Compound, System, Functional, Remark, Result
am-SiO2 with a surface concentration of 4.1 Si-CH3 moieties per nm², "O atom (in OH; bonded to H, and to C of the surface; accepting an H bond from O, donating an H bond to O) of reacted H2O2 (split into OH (on Si) and CH4O (with CH3 from the slab, with no bond to the surface)), adsorbed at a surface density of 0.69 × 10¹⁴ per cm²", HSE06 ΔSCF on r²SCAN+rVV10 geometries, "its lab check passed, but had no case like this; one small patch, and a learned potential made the glass; other products may be lower", O 1s XPS binding energy referred to the vacuum level of the surface before adsorption and calibrated to a single measured peak 538.15 eV; ΔBE(O 1s) vs. the substrate peak 0.87 eV
(2×2)-O_fcc/Ir(111) at θ_O = 0.25, "O atom (bonded to Ru) of intact adsorbed RuO4, adsorbed at a surface density of 0.98 × 10¹⁴ per cm²", RPBE ΔSCF on r²SCAN+rVV10 geometries, "its lab check passed, but had no case like this; a bond of the surface opens", O 1s XPS peak position on a Fermi-referenced binding-energy scale calibrated with one measured line 529.37 eV
(0001) face of AlN with three quarters of its outermost aluminum atoms bound to OH and the remainder to H2O, "surface O atom (bonded to H and Al, and to Hf of the adsorbate; donating an H bond to Cl; 0.1 Å below the adsorbate-free surface's top heavy atom; one of 3 alike) beside intact adsorbed HfCl4, adsorbed at a surface density of 1.00 × 10¹⁴ per cm²", r²SCAN ΔSCF on r²SCAN+rVV10 geometries, "its lab check passed, but had no case like this; the slab has an unscreened polarization field; the surface is metastable, as it has a lower form; the slab's own field lowers the top's lines by roughly 0.55 eV against the substrate's; at best metastable, as a reacted form is lower; a bond of the surface opens", O 1s XPS binding energy referred to the vacuum level of the surface before adsorption and calibrated to a single measured peak 536.58 eV
hydroxyl-covered monoclinic HfO2(-111) with OH densities of 2.3 nm⁻² (terminal) and 2.3 nm⁻² (bridging), "O atom (bonded to H and C; donating an H bond to O) of intact adsorbed EtCOOH, adsorbed at a surface density of 0.76 × 10¹⁴ per cm²", PBEsol ΔSCF on r²SCAN+rVV10 geometries, "its lab check passed, but had no case like this; at best metastable, as a reacted form is lower", O 1s XPS binding energy referred to the vacuum level of the surface before adsorption and calibrated to a single measured peak 538.15 eV; ΔBE(O 1s) vs. the substrate peak 2.80 eV